DFT results

alpha-quartz silica in #154, Sn on the Si site neighboring Mg on the Si site, net spin 1 μB at charge +1 and 0 μB at charge 0 by HISS (remark: it has rearranged away from the named sites; the same atoms are lower as another defect; the carrier changes its orbital on the way; such barriers missed their lab check, and real ones can be far lower) => hole capture barrier from Marcus theory (initial charge state 0) 0.00 eV
silicon, vacancy neighboring As on a lattice site, net spin 1 μB at charge 0 and 0 μB at charge -1 by r2SCAN (remark: the spin is unsure; a lower electronic state was found; other motions may carry the capture; the carrier moves to other atoms on the way, and a lower barrier may exist; such barriers missed their lab check, and real ones can be far lower) => hole capture barrier from Marcus theory (initial charge state -1) 0.13 eV